Computed values

1. Bi3 Ca1 S6 (P2₁/m): r2SCAN+rVV10 mean Ca Bader volume 13.5 Å³, mean Bi Bader volume 21.7 Å³, mean S Bader volume 28.7 Å³